Simulation summary

Q: What does LAK on r²SCAN geometries give for a Ga atom (neighbours O at 1.84, 1.85 and 1.87 Å; H at 1.57 Å; nearest metal Zn at 2.96 Å; 1.57 Å from the defect) at an O vacancy holding one H (charge +1; as H on metal; the missing O was bonded to 1 In, 1 Ga and 2 Zn; nearest metals Ga at 1.9 Å, In at 2.3 Å, Zn at 2.6 Å, Zn at 3.1 Å and In at 3.6 Å) in amorphous InGaZnO4 (remark: such values missed their lab check; a learned potential made the glass; includes a lasting rearrangement of the glass)?
A: The ⁷¹Ga C_Q is -19.4 MHz and the EFG asymmetry parameter η is 0.61.